First-principles data

optPBE-vdW gives KNa2P (Fm-3m) (remark: without LO-TO splitting) a highest Γ-point phonon frequency of 169 1/cm.
DFT (LDA) predicts that BaCaAu2Bi2 (P-3m1, No. 164) (using the BaCaAu2Sb2 cell parameters) (remark: without LO-TO splitting) has a highest Γ-point phonon frequency of 206 1/cm.